Calculated properties

low-density non-crystalline InGaZnO4 (mass density 5.53 g/cm³), Zn atom (bonded to 4 O; to 5 O without the defect; 3.41 Å from the defect) at interstitial H (charge -1; as a hydroxyl; nearest metals Zn at 2.4 Å, Ga at 2.4 Å, Ga at 2.5 Å, Ga at 2.6 Å and In at 2.7 Å) by r2SCAN (remark: such values missed their lab check; a learned potential made the glass; metals trap two of the electrons, and in HSE06 such forms are almost never as stable as charge +1; includes a lasting rearrangement of the glass) -> ⁶⁷Zn quadrupole coupling C_Q (eQV_zz/h) -18.5 MHz, quadrupole asymmetry parameter η 0.66